PET-MAD, harmonic (on a structure that the potential relaxed and DFT didn't) predicts that Cs3KZnSe3 [No. 159] has a frequency of the softest zone-centre optic mode with a machine-learning interatomic potential (negative when imaginary) of 9 cm⁻¹, an ω_max(Γ) (MLIP, no LO-TO splitting) of 233 cm⁻¹, a lowest cell-doubling zone-boundary phonon frequency (MLIP, imaginary modes shown as negative) of 17 cm⁻¹, a most negative phonon frequency (MLIP, 0 if no imaginary modes) of 0 cm⁻¹, an upper limit of the phonon spectrum predicted by an ML potential of 243 cm⁻¹ and an average phonon frequency from a machine-learning interatomic potential of 90 cm⁻¹. PET-MAD, harmonic (on a structure that the potential relaxed and DFT didn't) predicts that TiRuAs [No. 62] has a frequency of the softest zone-centre optic mode with a machine-learning interatomic potential (negative when imaginary) of 83 cm⁻¹, an ω_max(Γ) (MLIP, no LO-TO splitting) of 286 cm⁻¹, a lowest cell-doubling zone-boundary phonon frequency (MLIP, imaginary modes shown as negative) of 56 cm⁻¹, a most negative phonon frequency (MLIP, 0 if no imaginary modes) of 0 cm⁻¹, an upper limit of the phonon spectrum predicted by an ML potential of 292 cm⁻¹ and an average phonon frequency from a machine-learning interatomic potential of 184 cm⁻¹. PET-OMat, harmonic (on a structure that the potential relaxed and DFT didn't) predicts that NaVH4 [No. 174] has a frequency of the softest zone-centre optic mode with a machine-learning interatomic potential (negative when imaginary) of 87 cm⁻¹, an ω_max(Γ) (MLIP, no LO-TO splitting) of 1690 cm⁻¹, a lowest cell-doubling zone-boundary phonon frequency (MLIP, imaginary modes shown as negative) of -67 cm⁻¹, a most negative phonon frequency (MLIP, 0 if no imaginary modes) of -67 cm⁻¹ and an upper limit of the phonon spectrum predicted by an ML potential of 1690 cm⁻¹. PET-OMAD, harmonic (on a structure that the potential relaxed and DFT didn't) gives shandite-type Ni3Tl2S2 (element: Ni) a frequency of the softest zone-centre optic mode with a machine-learning interatomic potential (negative when imaginary) of 57 cm⁻¹, an ω_max(Γ) (MLIP, no LO-TO splitting) of 394 cm⁻¹, a lowest cell-doubling zone-boundary phonon frequency (MLIP, imaginary modes shown as negative) of 42 cm⁻¹, a most negative phonon frequency (MLIP, 0 if no imaginary modes) of 0 cm⁻¹, an upper limit of the phonon spectrum predicted by an ML potential of 397 cm⁻¹ and an average phonon frequency from a machine-learning interatomic potential of 174 cm⁻¹. a learned potential, harmonic, on a structure that the potential relaxed and DFT didn't gives SrMn2O4 [No. 40] a frequency of the softest zone-centre optic mode with a machine-learning interatomic potential (negative when imaginary) of 109 cm⁻¹, an ω_max(Γ) (MLIP, no LO-TO splitting) of 687 cm⁻¹, a lowest cell-doubling zone-boundary phonon frequency (MLIP, imaginary modes shown as negative) of 58 cm⁻¹, a most negative phonon frequency (MLIP, 0 if no imaginary modes) of 0 cm⁻¹, an upper limit of the phonon spectrum predicted by an ML potential of 702 cm⁻¹ and an average phonon frequency from a machine-learning interatomic potential of 343 cm⁻¹. a learned potential, harmonic, on a structure that the potential relaxed and DFT didn't gives Nd(OH)3·H2O [No. 11] a frequency of the softest zone-centre optic mode with a machine-learning interatomic potential (negative when imaginary) of 101 cm⁻¹, an ω_max(Γ) (MLIP, no LO-TO splitting) of 3837 cm⁻¹, a lowest cell-doubling zone-boundary phonon frequency (MLIP, imaginary modes shown as negative) of 17 cm⁻¹, a most negative phonon frequency (MLIP, 0 if no imaginary modes) of 0 cm⁻¹, an upper limit of the phonon spectrum predicted by an ML potential of 3840 cm⁻¹ and an average phonon frequency from a machine-learning interatomic potential of 1013 cm⁻¹. PET-MAD, harmonic (on a structure that the potential relaxed and DFT didn't) predicts that CaNb2N2 [No. 166] has a frequency of the softest zone-centre optic mode with a machine-learning interatomic potential (negative when imaginary) of 78 cm⁻¹, an ω_max(Γ) (MLIP, no LO-TO splitting) of 609 cm⁻¹, a lowest cell-doubling zone-boundary phonon frequency (MLIP, imaginary modes shown as negative) of 48 cm⁻¹, a most negative phonon frequency (MLIP, 0 if no imaginary modes) of 0 cm⁻¹, an upper limit of the phonon spectrum predicted by an ML potential of 625 cm⁻¹ and an average phonon frequency from a machine-learning interatomic potential of 314 cm⁻¹. a learned potential, harmonic, on a structure that the potential relaxed and DFT didn't gives BiAuSe2 [No. 164] a frequency of the softest zone-centre optic mode with a machine-learning interatomic potential (negative when imaginary) of 38 cm⁻¹, an ω_max(Γ) (MLIP, no LO-TO splitting) of 146 cm⁻¹, a lowest cell-doubling zone-boundary phonon frequency (MLIP, imaginary modes shown as negative) of -43 cm⁻¹, a most negative phonon frequency (MLIP, 0 if no imaginary modes) of -43 cm⁻¹ and an upper limit of the phonon spectrum predicted by an ML potential of 165 cm⁻¹.